MgZr₃Ir₂NiZn₂ (space group Amm2, no. 38) | AM05 | average DOS within approximately ±0.2 eV of the Fermi level 0.690 states/eV per atom
Ni₃Te₄ (space group R-3m, no. 166), using the Ni₃Se₄ cell parameters | LDA | average DOS within approximately ±0.2 eV of the Fermi level 0.472 states/eV per atom
Ba₂ScBiN₆ (space group P4/mmm, no. 123), under uniaxial strain of +2.4% in the [110] direction | HISS | average DOS within approximately ±0.2 eV of the Fermi level 0.533 states/eV per atom | E_strained − E_unstrained -2.838 meV atom⁻¹ | uniaxial stress σ (positive in tension) -1.212 GPa
CoCuAl2 (space group I4/mmm), +2% uniaxial strain along [110], other dimensions held | TM | average DOS within approximately ±0.2 eV of the Fermi level 0.496 states/eV per atom
Co₆PtNi (space group C2/m, no. 12) | r2SCAN | average DOS within approximately ±0.2 eV of the Fermi level 0.794 states/eV per atom | spin polarization near E_F -67.57 % | largest local spin magnetic moment μ_spin 2.004 Bohr magnetons
SnSiTe₃ (space group P-31m, no. 162), +0.75% equibiaxial strain in (0001) | optB88-vdW | average DOS within approximately ±0.2 eV of the Fermi level 0.444 states/eV per atom
CoPd₇Si₂ (space group I4/mmm, no. 139) | r2SCAN (remark: doubtful) | average DOS within approximately ±0.2 eV of the Fermi level 0.555 states/eV per atom | spin polarization near E_F -53.64 %
Hf₃ScAs₂ (space group P-4m2, no. 115) | PBEsol | average DOS within approximately ±0.2 eV of the Fermi level 0.681 states/eV per atom
HfCuSi₂ (space group P4/nmm, no. 129) | HSE06 (remark: doubtful: the k-mesh, or the interpolation on it, may be too coarse) | average DOS within approximately ±0.2 eV of the Fermi level 0.301 states/eV per atom
cubic BaPbO₃ (space group Pm-3m, no. 221) | r2SCAN | average DOS within approximately ±0.2 eV of the Fermi level 0.227 states/eV per atom
V₃HfCN₃ (space group P4/mmm, no. 123) | PBEsol+SOC | average DOS within approximately ±0.2 eV of the Fermi level 0.771 states/eV per atom | largest local spin magnetic moment μ_spin 0.001 Bohr magnetons
W₂CoCuAl₄ (space group R-3m, no. 166) | HSE06 | average DOS within approximately ±0.2 eV of the Fermi level 0.390 states/eV per atom
InSe (space group I4/mmm, no. 139), +0.5% equibiaxial strain in (001) | OFR2 | average DOS within approximately ±0.2 eV of the Fermi level 0.099 states/eV per atom | E_strained − E_unstrained 0.301 meV atom⁻¹ | ⟨σ_∥⟩ (tension positive) 0.603 GPa
HfMnC (space group P-62m, no. 189), -1.6% equibiaxial strain in (0001) | OFR2 | average DOS within approximately ±0.2 eV of the Fermi level 0.528 states/eV per atom
CrFe₂Ru (space group I-4m2, no. 119) | r2SCAN (remark: doubtful) | average DOS within approximately ±0.2 eV of the Fermi level 0.814 states/eV per atom | ⟨v_F⟩ 3.196 10⁵ m/s | spin polarization near E_F -41.91 % | largest local spin magnetic moment μ_spin 2.645 Bohr magnetons
TiCu5 (space group F-43m), +1.5% uniaxial strain along [110] | BEEF-vdW | average DOS within approximately ±0.2 eV of the Fermi level 0.714 states/eV per atom | E_strained − E_unstrained 1.365 meV atom⁻¹ | uniaxial stress σ (positive in tension) 2.270 GPa
VP₄ (space group C2/c, no. 15) | TM | average DOS within approximately ±0.2 eV of the Fermi level 0.470 states/eV per atom
MnIrCoGe (space group F-43m) | HSE12s | average DOS within approximately ±0.2 eV of the Fermi level 0.322 states/eV per atom | spin polarization near E_F 6.88 % | G_Hill 71.57 GPa | modulus of elasticity (Hill average) 187.2 GPa | c11 222.8 GPa | c12 132.7 GPa
MoAg2 (space group Immm) | PBEsol | average DOS within approximately ±0.2 eV of the Fermi level 0.966 states/eV per atom | ⟨v_F⟩ 3.230 10⁵ m/s | spin polarization near E_F 28.60 % | G_Hill 38.46 GPa | modulus of elasticity (Hill average) 107.1 GPa | Poisson's ratio from the Hill-averaged bulk and shear moduli 0.393
Rb2TaBr6 (space group Fm-3m), on the lattice of K2TaBr6 | r2SCAN | average DOS within approximately ±0.2 eV of the Fermi level 0.983 states/eV per atom
YB₂C₂ (space group P4/mbm, no. 127) | revTPSS | average DOS within approximately ±0.2 eV of the Fermi level 0.179 states/eV per atom
W₅Al₂C₃ (space group R-3m, no. 166) | WC | average DOS within approximately ±0.2 eV of the Fermi level 0.627 states/eV per atom
Pt2NiPdGe2 (space group P-4m2) | vdW-DF-C09 | average DOS within approximately ±0.2 eV of the Fermi level 0.184 states/eV per atom
CdGeAs₂ (space group P-4m2, no. 115) | PBEsol | average DOS within approximately ±0.2 eV of the Fermi level 0.184 states/eV per atom | ⟨v_F⟩ 3.872 10⁵ m/s | G_Hill 21.89 GPa | modulus of elasticity (Hill average) 58.47 GPa | c11 80.58 GPa | c12 44.80 GPa [observed: CdGeAs2 (I-42d): shear modulus = 28 GPa, Young's modulus = 74 GPa]